We ran PET-OMAD-S (machine-learned potential) on Pt$_{2}$Te$_{3}$Se (Pmc2$_{1}$, No. 26) and found that its formation energy is -0.3 eV per atom.